Simulation summary

At the r²SCAN+SOC level, Pb₃MgPtTe₅ (R3m) shows a cell volume per atom of 29.9 Å^3/atom.
According to r2SCAN, WNb₂C₃ (Amm2) (with the lattice vectors of WMo₂C₃) has a λep of 0.875 and an electron mean free path (EMFP) at 300 K of 3.055 nm.
At the DSH level, Ba₂Sr₄Se₃Te₃ (C2/m) shows a calculated bandgap of 3.05 eV.
According to HSE06, L12-ordered Ni₃Co has a density of states N(E) averaged over approximately EF ± 0.2 eV of 0.366 states/eV per atom, a spin polarisation in the vicinity of the Fermi level of -33.57 % and a maximum site-projected spin moment of 2.143 μB. Experimentally, Ni3Co (Fm-3m) has an ordered moment of 1.9 μB (for Co, neutron diffraction).